| formula | space group | theory | mean electron effective mass [m_e] |
|---|---|---|---|
| NaFe₂(HPO₄)(PO₄) | P-1 | r2SCAN+U | 1.50 |
| ZnSeO₄ | Pmn2₁ | DFT-r2SCAN | 0.38 |
| cubic double perovskite Sr₂MgTeO₆ | - | DFT-r2SCAN | 0.41 |
| Ca₃PbS₄ | Pmmm | DFT-r2SCAN | 0.52 |